DFT results

r2SCAN+rVV10+SOC gives monoclinic TaW2Mo in C2/m a density of states within about 0.2 eV of the Fermi level of 0.341 states/eV per atom and a mean Fermi velocity of 7.512 10⁵ m/s.
r2SCAN+rVV10 predicts that tetragonal NaBaAgGeSe4 in I-4 has an electron effective mass of 0.61 electron masses.
r²SCAN predicts that monoclinic Fr4K2I5Br in C2/m has a highest zone-centre vibration of the computed cell of 108.8 cm⁻¹ and an energy of mixing from Fr2KI3 and Fr2KBr3 in the P-3m1 structure of 1.520 meV/atom.
PBEsol predicts that trigonal AuCu2Sn in P3m1 has a density of 11.22 g/cm³, a mean distance to the nearest neighbour of 2.587 Å, a lattice constant a of 2.994 Å, a lattice constant c of 8.439 Å and a mean distance from the Cu site to its 12 nearest neighbours of 2.791 Å.
r²SCAN gives CuAl2-type FeGe2 ([001] axis strained by -2.4%, remaining dimensions unchanged) a lowest optical phonon at the zone centre (negative if imaginary) of 141.3 cm⁻¹.
mBEEF gives tetragonal SnSi4C5 in I-4m2 an electron effective mass of 0.30 electron masses.
SCAN+rVV10 predicts that monoclinic Mg4TeS3 in Cm has an energy of mixing from MgTe and MgS in the P63mc structure of 50.97 meV/atom.
PBEsol gives tetragonal Ti3Pd5 in P4/mmm ((001)-plane biaxial strain: +3%) a density of states within about 0.2 eV of the Fermi level of 0.632 states/eV per atom, an energy relative to the unstrained cell of 22.91 meV/atom and a mean in-plane stress, positive in tension of 8.009 GPa.
SevenNet-l3i5 (machine-learned potential) predicts that orthorhombic Ca2PdO4 in Cmmm has a lowest optical phonon at the zone centre (negative if imaginary) of 132.2 cm⁻¹.
OFR2 gives monoclinic ZrTi2TaN4 in P2/m a density of states within about 0.2 eV of the Fermi level of 0.424 states/eV per atom.
rVV10 gives trigonal Li2HfBr6 in P-31m an electron effective mass of 2.13 electron masses.
HSE06 gives YRuIr in Imma an elastic Debye temperature of 244.4 K.
PET-OMat-S+D3(BJ) (machine-learned potential) gives monoclinic Ca5MgSSe5 in Cm a transverse speed of sound in a polycrystal of 3.136 km/s and an elastic Debye temperature of 358.4 K.
LDA predicts that cubic HfZrMoAu in F-43m has a volume of 17.9 Å³ per atom.
PBEsol predicts that tetragonal Zn2OSe in I-42d has a hole mass (harmonic mean over directions) of 0.244 m_e.
r²SCAN gives orthorhombic MgHg3Te4 in Amm2 (keeping the CdHg3Te4 lattice) (remark: without LO-TO splitting) a highest zone-center phonon of 241 cm⁻¹.
r²SCAN predicts that triclinic Ag4S3O3 in P1 ((100)-plane biaxial strain: +1%) has an energy relative to the unstrained cell of 0.784 meV/atom and a mean in-plane stress, positive in tension of 0.754 GPa.
SOGGA gives cubic CdAl2 in Fm-3m a density of states within about 0.2 eV of the Fermi level of 0.323 states/eV per atom, a mean Fermi velocity of 10.66 10⁵ m/s, a shear modulus (Hill average) of 6.76 GPa, a Young's modulus (Hill average) of 19.59 GPa, an elastic constant C11 of 66.93 GPa and an elastic constant C12 of 63.29 GPa.
SG4 gives rhombohedral MgCd4Te5 in R3m a hole mass (harmonic mean over directions) of 0.205 m_e.
BEEF-vdW gives tetragonal Fr3ScF6 in I4/m (remark: doubtful) a hole mass (harmonic mean over directions) of 5.575 m_e.
HISS predicts that NbW4 in I4/m has a lowest optical phonon at the zone centre (negative if imaginary) of 153.8 cm⁻¹.
revTPSS gives Sr6ZrSe8 in Fm-3m (remark: doubtful: it includes the strain energy of another functional's geometry) a formation energy of -2.02 eV per atom.
PBEsol gives rhombohedral InGa3AlP5 in R3m a bulk modulus of 80 GPa.
HSE06 gives Sc3Al in Pm-3m a density of states within about 0.2 eV of the Fermi level of 1.095 states/eV per atom and a mean Fermi velocity of 3.375 10⁵ m/s.
r2SCAN+SOC gives tetragonal YCu2GeAs in I4mm a density of states within about 0.2 eV of the Fermi level of 0.460 states/eV per atom.
LDA predicts that triclinic In2AlGaB2As6 in P1 (keeping the In2AlGaB2P6 lattice) has a theoretical band gap of 0.30 eV.
In experiments on unstrained GaSe (γ, R3m), the highest zone-centre phonon is 307.4 cm⁻¹ (single crystal, 298 K, A1 mode, Raman scattering). rVV10 gives γ-GaSe (+0.8% axial strain in the [11-20] direction) (remark: without LO-TO splitting) a highest zone-center phonon of 286 cm⁻¹.
HSE06 predicts that monoclinic Sc4Se5S in Pm has a theoretical band gap of 1.93 eV.
HSE06 predicts that monoclinic CuAl6 in C2/m has a theoretical band gap of 0.00 eV.
PET-OMat-S (machine-learned potential) gives IrNi2MgB in P4/mmm (remark: without LO-TO splitting) a highest zone-center phonon of 710 cm⁻¹.
r²SCAN gives rhombohedral Mg2Hg3STe4 in R3m (remark: without LO-TO splitting) a highest zone-center phonon of 267 cm⁻¹.
r²SCAN predicts that Hf4TeSe3 in I4mm (remark: doubtful: it includes the strain energy of another functional's geometry) has a formation energy of -1.07 eV per atom.